Computed values

Within DFT (PBEsol), ZnS (zinc sulfide) [P3m1] (+2% (11-20) biaxial strain, out-of-plane dimension fixed) is found to have an energy relative to the unstrained cell of 8.476 meV/atom and a mean in-plane stress, positive in tension of 3.391 GPa.

Within HSEsol, β-nickel monoaluminide (sheared by +2.25% between the [001] and [110] axes) is found to have a lowest optical phonon at the zone centre (negative if imaginary) of 285.6 cm⁻¹.